Computed values

Q: What does DFT (r2SCAN) give for a (331)-oriented KPaIr2 surface (Fm-3m)?
A: The surface energy σ is 0.1 J/m2.

Task: estimate the DFT (r2SCAN) result for a (11-1)-oriented β-tantalum oxynitride surface (P2_1/c).
Answer: surface energy σ 1.4 J/m2

Task: estimate the r2SCAN+rVV10 result for the (111) surface of AuInCl6 (C2).
Answer: surface energy σ 0.2 J/m2

Q: What does r2SCAN+rVV10 give for a (100)-oriented Ca3PtN surface (Pm-3m)?
A: The surface energy σ is 0.9 J/m2.

Q: What does DFT (PBE) give for a (10-11)-oriented Y5CuPb3 surface (P6_3/mcm)?
A: The surface energy σ is 1.0 J/m2.

Q: What does r2SCAN+rVV10 give for a (100)-oriented CsCl-type LiPd surface (Pm-3m)?
A: The surface energy σ is 1.4 J/m2.

Q: What does DFT (r2SCAN) give for a (0001)-oriented Hg3Te2 surface (P-3m1)?
A: The surface energy σ is 0.1 J/m2.

Q: What does DFT (PBE) give for a (211)-oriented CsCl-type ZrRu surface?
A: The surface energy σ is 2.2 J/m2.